{"compound": "tetragonal Zn2Ag3F7", "space_group": "No. 139", "method": "DFT (r2SCAN)", "gap slope with pressure [meV/GPa]": -2.0, "calculated gap slope with log volume [eV]": 0.17, "calculated least direct gap slope with log volume [eV]": -0.26, "hydrostatic bulk modulus [GPa]": 86.3}
{"compound": "trigonal Mn2CaP2", "space_group": "No. 164", "method": "DFT (r2SCAN)", "gap slope with pressure [meV/GPa]": -32.5, "calculated gap slope with log volume [eV]": 2.10, "calculated least direct gap slope with log volume [eV]": 2.10, "log moment slope with log volume": 0.43, "hydrostatic bulk modulus [GPa]": 64.5}